Calculated properties

r2SCAN run on Ir3Hf5 [P6_3/mcm, #193] finished: volumetric mass density = 16.22 g/cm3, ΔE vs. competing phases = 19 meV/atom, cohesive energy E_c = 7.50 eV/atom, N(E_F) = 0.87 per eV per atom
r2SCAN run on NaMg(CN2)(N3) [P21/m] finished: net magnetization = 0.00 Bohr magnetons per atom